DFT results

Within r²SCAN+rVV10, the etch step (*N)2Si(OH)2 + H2O(g) + H2O(g) → (*N)Si(OH)3 + *NH + H2O(g) (H2O breaking the Si-N back bond, with a second H2O as the proton's relay; once the site has reacted with 1 H2O; the site also has a dative bond to *NH2) on β-Si3N4(0001) with 6.0 NH2 and 6.0 NH per nm² (1.50 nm² cell) (remark: this method missed its lab check on barriers; a higher saddle may lie on the way; a lower path may exist; includes the relief of any strain from the step before; other bonds change too) is found to have an activation barrier (from an intermediate) of 2.11 eV, a transition-state energy (relative to the separated reactants) of 0.78 eV and a reverse barrier (from the adsorbed products) of 2.74 eV.
The reaction Sn-O-H* + SiMe3(NMe2) → Sn-O-SiMe3* + HNMe2 (next cycle's ligand exchange; following O-H* + SnCl4 → O-SnCl3* + HCl and then O-SnCl3* + H2O → O-SnCl2(OH)* + HCl and then O-SnCl2(OH)* + H2O → O-SnCl(OH)2* + HCl and then O-SnCl(OH)2* + H2O → O-Sn(OH)3* + HCl; the grafted Sn is bonded to one O and one OH of the surface) on (101)-oriented alpha-cristobalite SiO2 with a silanol number of 4.9 OH/nm2 (all single silanols) (1.63 nm² cell) was studied in rev-vdW-DF2//r²SCAN+rVV10 (remark: r2SCAN+rVV10 missed its lab check on barriers; a barrierless path may exist; a higher saddle may lie on the way; the reference surface relaxed to a lower form; the saddle covers only a later part of the step; the starting fragment isn't quite the equation's), where its activation barrier (from the start of the path) equals 0.69 eV and its transition-state energy (relative to the separated reactants) equals -0.39 eV.
Within RPBE//r²SCAN+rVV10, the etch step H(g) → H (on the site's neighbour Si), with the surface's Ge-Si parted (the first reaction of H• near the Ge-Si back bond of (*Si)2(*SiCl)GeCl) on Si0.5Ge0.5(100)(2×1) with two Cl per dimer (one on each atom) (near the site: one Si that starts bonded to Si at 2.34, Ge at 2.39, Ge at 2.40 and Ge at 2.40 Å, 1.22 nm² cell) (remark: r2SCAN+rVV10 missed its lab check on barriers; another bond may react more easily; one random arrangement of the alloy; semilocal DFT tends to lower or remove radicals' barriers; the saddle may be that of another motion) is found to have an activation barrier (from the adsorbed state) of 0.09 eV, a transition-state energy (relative to the separated reactants) of 0.16 eV, a reverse barrier of 1.21 eV and an overall barrier (largest rise from any state to a later one) of 0.16 eV.
The reaction SiHCl2* → SiHCl* + Cl* (decomposition of an adsorbed fragment; the group's Cl moves to a surface Si atom that is three or more bonds from its site, and its Si atom bonds to a surface Si atom that is two bonds from its site) at the two atoms of one dimer (Si-SiHCl2 and Si-H) on Si(001) 2×1 surface without co-adsorbates (2.36 nm² cell) was studied in r²SCAN+rVV10 (remark: this method missed its lab check on barriers; a state with two lone dangling bonds may have a lower, spin-polarized form; the reference surface relaxed to a lower form), where its activation barrier equals 0.60 eV and its reverse barrier equals 1.20 eV.
The etch step (*Ge)2(*GeH)GeF + HF(g) → (*Ge)2GeF2 + *GeH2 (HF breaking the Ge-Ge dimer bond) on H/Ge(100)-(2×1) with H-Ge-Ge-H dimers (1.28 nm² cell) was studied in HSE06-D3(BJ)//r²SCAN+rVV10 with a ωB97M-V cluster correction (remark: r2SCAN+rVV10 missed its lab check on barriers), where its activation barrier (from the adsorbed state) equals 1.61 eV.